Simulation summary

BaSr2CoO5 (I4/mcm)
functional: r²SCAN+U
total magnetic moment per atom: 0.00 Bohr magnetons per atom

Ca2Si5N8 (Cc)
functional: r2SCAN
effective LO phonon energy ħω_LO: 70 meV